Simulation summary

DFT-r2SCAN predicts that Ti2TaMo3Ru (space group Pnma, no. 62) has a modulus of rigidity (G) of 84 GPa and a Young's modulus of elasticity of 224 GPa.
r²SCAN+rVV10 predicts that Cu2NiSn3S8 (space group R-3m, no. 166) has a modulus of rigidity (G) of 42 GPa and a Young's modulus of elasticity of 108 GPa.
DFT-r2SCAN gives HfFe2Co3 (space group P-3m1, no. 164) a modulus of rigidity (G) of 93 GPa and a Young's modulus of elasticity of 238 GPa.
DFT-r2SCAN gives Th3(BO3)4 (space group I-43d, no. 220) a modulus of rigidity (G) of 40 GPa and a Young's modulus of elasticity of 105 GPa.
r²SCAN+rVV10 gives K5TlBi4S10 (space group R-3m, no. 166) a modulus of rigidity (G) of 23 GPa and a Young's modulus of elasticity of 58 GPa.
DFT-r2SCAN gives Ni2BeSi (space group Fm-3m, no. 225) a modulus of rigidity (G) of 80 GPa and a Young's modulus of elasticity of 215 GPa.
DFT-r2SCAN predicts that NiGa2 (space group Pmm2, no. 25) has a modulus of rigidity (G) of 65 GPa and a Young's modulus of elasticity of 166 GPa.
DFT-r2SCAN predicts that Hf4CuAu3 (space group Pmm2, no. 25) has a modulus of rigidity (G) of 26 GPa and a Young's modulus of elasticity of 75 GPa.
r²SCAN+rVV10 predicts that Pb2TeO5 (space group C2/c, no. 15) has a modulus of rigidity (G) of 37 GPa and a Young's modulus of elasticity of 97 GPa.
DFT-r2SCAN predicts that HfZrTi6N8 (space group Fm-3m, no. 225) has a modulus of rigidity (G) of 185 GPa and a Young's modulus of elasticity of 456 GPa.
r²SCAN+rVV10 predicts that CsSnGeSiP3 (space group C2/m, no. 12) has a modulus of rigidity (G) of 14 GPa and a Young's modulus of elasticity of 35 GPa.
DFT-r2SCAN predicts that Sm3Sb5O12 (space group I-43m, no. 217) has a modulus of rigidity (G) of 45 GPa and a Young's modulus of elasticity of 110 GPa.
DFT-r2SCAN predicts that Ni16GaSi31 (space group R3m, no. 160) has a modulus of rigidity (G) of 47 GPa and a Young's modulus of elasticity of 128 GPa.
r²SCAN+rVV10 predicts that SiS2 (space group C2/c) has a modulus of rigidity (G) of 11 GPa and a Young's modulus of elasticity of 27 GPa.
r²SCAN+U gives CoCrO4 (space group Cmcm) a modulus of rigidity (G) of 47 GPa and a Young's modulus of elasticity of 117 GPa.
r²SCAN+rVV10 predicts that Rb3Zr2I7 (space group P-1) has a modulus of rigidity (G) of 9 GPa and a Young's modulus of elasticity of 24 GPa.